formula	space group	case	method	remark	result
Ir	Fm-3m	Ag randomly substituted for Ir, defect-to-lattice-site ratio 5.8:100, frozen ions, orientationally averaged	r2SCAN + Kubo-Greenwood on PBEsol geometries	-	residual electrical resistivity 19.6 μΩ cm; ρ_res/c (c = defect concentration) 3.4 μΩ cm per % of sites
amorphous InGaZnO4 with 6.9 OH per nm²	-	band of the bend of OH bonded to Ga (the lower in wavenumber of 2 such; one mode per cell) at the reacting site after the step O-GaMe2* + H2O → O-GaMe(OH)* + CH4 (earlier: GaMe3 binds at O-H and loses Me as CH4), 1.2 nm² cell	r2SCAN+rVV10	not checked against measurements; one small patch, and a learned potential made the glass; the product may have lower forms	IR band intensity per simulation cell (electric field along the surface normal) 13 km/mol
Mg3CdTe4	P-43m	interstitial As, an ordered alloy	r2SCAN+rVV10 with HSE06 band edges	a lower state may be missing; the guest may have taken a host atom's site; spin-orbit coupling matters here, and is left out; an unsure finite-size correction; the host's gap may be too narrow	(+3/+1) defect level above the top of the valence band 0.45 eV; (+3/+1) defect level below the bottom of the conduction band 2.30 eV
amorphous ternary oxide containing indium and zinc in a mole ratio of 1 to 5	-	In atom (bonded to 6 O; to 5 O without the defect; 3.19 Å from the defect) at interstitial H (charge -1; as a hydroxyl; nearest metals Zn at 2.4 Å, Zn at 2.4 Å, Zn at 2.6 Å, Zn at 2.8 Å and In at 2.9 Å)	HSE06 on r2SCAN geometries	such values missed their lab check, which had only other elements; a learned potential made the glass; it may ionize in a larger cell; metals trap two of the electrons, and in HSE06 such forms are almost never as stable as charge +1; the sign means little, as η is near 1	nuclear quadrupole interaction constant C_Q(¹¹⁵In) -311 MHz
missing oxygen atom in amorphous In-Sn oxide with an In-to-Sn atomic ratio of 5:1	-	site-averaged value	HISS	a learned potential made the glass; leaves out levels buried in the valence band, so may be too shallow; some of its traps are shallow in r2SCAN, and may ionise in a larger cell	filled KS defect level vs. CBM, q = 0 -1.10 eV
amorphous ternary oxide containing indium and zinc in a mole ratio of 1 to 2	-	Zn atom (bonded to 5 O; to 4 O without the defect; 3.44 Å from the defect) at interstitial H (charge -1; as H on metal; nearest metals In at 1.8 Å, Zn at 1.9 Å, Zn at 2.1 Å, In at 2.9 Å and In at 2.9 Å)	r2SCAN	not checked against measurements; a learned potential made the glass; usually not the lowest form at this charge; without the cell's charged background, about 0.2 eV higher per unit of positive charge; with the core hole its sign may differ	initial-state chemical shift of the Zn 1s binding energy from its mean in the defect-free film -0.03 eV; ΔEB(Zn 1s, initial state) with respect to the same site in the defect-free cell -0.40 eV
Hf	P63/mmc	La migration by the vacancy mechanism, on Hf's site, paired with a vacancy of Hf	r2SCAN	this method missed its lab check on differences between solutes	activation energy of diffusion with equilibrium vacancies 3.19 eV; activation energy of diffusion at a fixed vacancy concentration 0.67 eV
AlHF2* on Al/Ru-terminated RuAl(110)	-	-	optB88-vdW//rev-vdW-DF2	the same calculation in rev-vdW-DF2 missed its lab check	E_ads (negative if bound) -2.64 eV; formation energy with Al(s), HF(g) and H2(g) as reference states -5.13 eV